Within r²SCAN, Hf2ON2 (P1) is found to have a binding energy per atom relative to free atoms (SOC included) of 7.36 eV/atom.